{"formula": "clean W(110)", "case": "reaction MoCl5 → MoCl4* + Cl* at a full inhibitor layer of octylphosphonic acid (bound by OctPO3H2 → PC8H18O3* + ½ H2; 5.4 per nm²), less one molecule per cell,, simulation cell cross-section 1.48 nm²", "xc": "optB88-vdW//r²SCAN+rVV10", "remark": "not checked against measurements; an inhibitor lifts off the surface, over an unknown barrier; from a constrained structure, not a true saddle; includes a rearrangement of the surface; other bonds change too; the inhibitors move aside, over an unknown barrier; the reference layer relaxed to a lower form; the top may be a constrained point on the way into the layer; the top may be too high", "transition-state level, with the zero of energy at the separated reactants [eV]": -0.13, "ΔE‡ shift of the TS level by the inhibitor (inhibited − uninhibited, best site on each) [eV]": 5.86}
{"formula": "amorphous HfO₂ with 6.7 OH/nm²", "case": "reaction FC6H4NH2* → FC6H4NH2 at a full inhibitor layer of FC6H4NH2 (bound by FC6H4NH2 + OH* → C6H5NF* + H2O; 3.3 per nm²), simulation cell cross-section 1.19 nm²", "xc": "transition-state theory on r²SCAN+rVV10", "remark": "this method missed its lab check on layers' densities and losses; one patch of a glass that a learned potential made; the saddle may be that of another motion", "log10 of the net turnover frequency in s⁻¹ at 150 °C, neglecting competing reactions": 3.8, "log10 of the net turnover frequency in s⁻¹ at 250 °C, neglecting competing reactions": 6.5, "log10 of the net turnover frequency in s⁻¹ at 350 °C, neglecting competing reactions": 8.3, "log10 of the net turnover frequency in s⁻¹ at 450 °C, neglecting competing reactions": 9.5}
{"formula": "bare TiN(100)", "case": "MoO2Cl2 adsorbed on a full inhibitor layer of butanoic acid (bound by nPrCOOH → C4H7O2* + ½ H2; 5.6 per nm²), less one molecule per cell,, 1.78 nm² cell", "xc": "optB88-vdW//r²SCAN+rVV10", "remark": "not checked against measurements; it binds more strongly between the inhibitors; the adsorbed precursor is ionized, so this holds only at about one per cell", "molecular E_ads, negative for exothermic adsorption [eV]": -0.82}
{"formula": "clean Ru(0001)", "case": "reaction Hf(NMe2)4 → Hf(NMe2)3* + NMe2* (Hf(NMe2)4 = tetrakis(dimethylamido)hafnium) at a full inhibitor layer of butyltrihydroxysilane (bound by Si(nBu)(OH)3 → SiC4H11O3* + ½ H2; 5.1 per nm²), less one molecule per cell,, simulation cell cross-section 1.57 nm²", "xc": "optB88-vdW//r²SCAN+rVV10", "remark": "not checked against measurements; from a constrained structure, not a true saddle; the reference layer relaxed to a lower form", "transition-state level, with the zero of energy at the separated reactants [eV]": 3.49, "ETS − EIS, with the adsorbed state as initial state (IS) [eV]": 4.32, "ΔE‡ shift of the TS level by the inhibitor (inhibited − uninhibited, best site on each) [eV]": 6.05}
{"formula": "amorphous SiO₂ with 4.1 OH/nm²", "case": "(cyclopentadienyl)tris(dimethylamido)hafnium adsorbed on a full inhibitor layer of octylphosphonic acid (bound by OctPO3H2 + OH* → PC8H18O3* + H2O; 4.1 per nm²), less one molecule per cell,, simulation cell cross-section 1.45 nm²", "xc": "r²SCAN+rVV10", "remark": "not checked against measurements; one patch of a glass that a learned potential made; the reference layer relaxed to a lower form; the slab has a lower form", "molecular E_ads, negative for exothermic adsorption [eV]": -0.87}